{"compound": "HfTaB2", "space_group": "Amm2", "system": "spin-orbit: if heavy", "method": "the bands' velocities (r2SCAN, with PBEsol's spin-orbit correction)", "r²SCAN intraband plasma frequency with spin-orbit coupling correction, if any [eV]": 5.03}
{"compound": "PaTh3C4", "space_group": "#166", "system": "spin-orbit: if heavy", "method": "the bands' velocities (r2SCAN, with PBEsol's spin-orbit correction)", "r²SCAN intraband plasma frequency with spin-orbit coupling correction, if any [eV]": 2.85}
{"compound": "Th4C3N", "space_group": "R-3m", "system": "spin-orbit: if heavy", "method": "the bands' velocities (r2SCAN, with PBEsol's spin-orbit correction)", "r²SCAN intraband plasma frequency with spin-orbit coupling correction, if any [eV]": 3.17}
{"compound": "HfMgH4", "space_group": "#166", "system": "spin-orbit: if heavy", "method": "the bands' velocities (r2SCAN, with PBEsol's spin-orbit correction)", "r²SCAN intraband plasma frequency with spin-orbit coupling correction, if any [eV]": 3.78}
{"compound": "Al5ZnTa2", "space_group": "#123", "system": "spin-orbit: if heavy", "method": "the bands' velocities (r2SCAN, with PBEsol's spin-orbit correction)", "r²SCAN intraband plasma frequency with spin-orbit coupling correction, if any [eV]": 2.68}
{"compound": "ditungsten nitride (W2N)", "space_group": "#194", "method": "the bands' velocities (r2SCAN, with PBEsol's spin-orbit correction)", "r²SCAN intraband plasma frequency with spin-orbit coupling correction, if any [eV]": 4.81}
{"compound": "NbHfAs", "space_group": "#62", "system": "spin-orbit: if heavy", "method": "the bands' velocities (r2SCAN, with PBEsol's spin-orbit correction)", "r²SCAN intraband plasma frequency with spin-orbit coupling correction, if any [eV]": 2.99}
{"compound": "ordered Hf0.4Zr0.6B2", "space_group": "#191", "system": "spin-orbit: if heavy", "method": "the bands' velocities (r2SCAN, with PBEsol's spin-orbit correction)", "r²SCAN intraband plasma frequency with spin-orbit coupling correction, if any [eV]": 4.51}
{"compound": "BeTaB", "space_group": "#194", "system": "spin-orbit: if heavy", "method": "the bands' velocities (r2SCAN, with PBEsol's spin-orbit correction)", "r²SCAN intraband plasma frequency with spin-orbit coupling correction, if any [eV]": 2.02}
{"compound": "HfSc2N3", "space_group": "#164", "system": "spin-orbit: if heavy", "method": "the bands' velocities (r2SCAN, with PBEsol's spin-orbit correction)", "r²SCAN intraband plasma frequency with spin-orbit coupling correction, if any [eV]": 5.35}
{"compound": "TaSiAs", "space_group": "#129", "system": "spin-orbit: if heavy", "method": "the bands' velocities (r2SCAN, with PBEsol's spin-orbit correction)", "r²SCAN intraband plasma frequency with spin-orbit coupling correction, if any [eV]": 2.22}
{"compound": "Hf2ScB2N2", "space_group": "#166", "system": "spin-orbit: if heavy", "method": "the bands' velocities (r2SCAN, with PBEsol's spin-orbit correction)", "r²SCAN intraband plasma frequency with spin-orbit coupling correction, if any [eV]": 5.03}
{"compound": "Sn3Ir2Rh", "space_group": "#38", "system": "spin-orbit: if heavy", "method": "the bands' velocities (r2SCAN, with PBEsol's spin-orbit correction)", "r²SCAN intraband plasma frequency with spin-orbit coupling correction, if any [eV]": 5.34}
{"compound": "IrRhAs", "space_group": "#216", "system": "spin-orbit: if heavy", "method": "the bands' velocities (r2SCAN, with PBEsol's spin-orbit correction)", "r²SCAN intraband plasma frequency with spin-orbit coupling correction, if any [eV]": 6.57}
{"compound": "Hf2MgN3", "space_group": "#164", "system": "spin-orbit: if heavy", "method": "the bands' velocities (r2SCAN, with PBEsol's spin-orbit correction)", "r²SCAN intraband plasma frequency with spin-orbit coupling correction, if any [eV]": 4.65}
{"compound": "Mg6GeSb", "space_group": "#129", "system": "spin-orbit: if heavy", "method": "the bands' velocities (r2SCAN, with PBEsol's spin-orbit correction)", "r²SCAN intraband plasma frequency with spin-orbit coupling correction, if any [eV]": 3.69}
{"compound": "Sc5As3Te2", "space_group": "#166", "system": "spin-orbit: if heavy", "method": "the bands' velocities (r2SCAN, with PBEsol's spin-orbit correction)", "r²SCAN intraband plasma frequency with spin-orbit coupling correction, if any [eV]": 3.06}
{"compound": "Y5Ir2Si", "space_group": "I4/mcm", "system": "spin-orbit: if heavy", "method": "the bands' velocities (r2SCAN, with PBEsol's spin-orbit correction)", "r²SCAN intraband plasma frequency with spin-orbit coupling correction, if any [eV]": 1.78}
{"compound": "ScTeSe4", "space_group": "#12", "method": "the bands' velocities (r2SCAN, with PBEsol's spin-orbit correction)", "r²SCAN intraband plasma frequency with spin-orbit coupling correction, if any [eV]": 2.30}
{"compound": "Bi2Zn2Cs", "space_group": "#139", "system": "spin-orbit: if heavy", "method": "the bands' velocities (r2SCAN, with PBEsol's spin-orbit correction)", "r²SCAN intraband plasma frequency with spin-orbit coupling correction, if any [eV]": 3.31}
{"compound": "Hf4Al4C7", "space_group": "P-3m1", "system": "spin-orbit: if heavy", "method": "the bands' velocities (r2SCAN, with PBEsol's spin-orbit correction)", "r²SCAN intraband plasma frequency with spin-orbit coupling correction, if any [eV]": 2.62}
{"compound": "BeHf4B7", "space_group": "#187", "system": "spin-orbit: if heavy", "method": "the bands' velocities (r2SCAN, with PBEsol's spin-orbit correction)", "r²SCAN intraband plasma frequency with spin-orbit coupling correction, if any [eV]": 5.09}
{"compound": "Pt4Zn3Ga", "space_group": "Pmmm", "system": "spin-orbit: if heavy", "method": "the bands' velocities (r2SCAN, with PBEsol's spin-orbit correction)", "r²SCAN intraband plasma frequency with spin-orbit coupling correction, if any [eV]": 6.76}
{"compound": "Sc3SrTe6", "space_group": "#12", "system": "spin-orbit: if heavy", "method": "the bands' velocities (r2SCAN, with PBEsol's spin-orbit correction)", "r²SCAN intraband plasma frequency with spin-orbit coupling correction, if any [eV]": 2.04}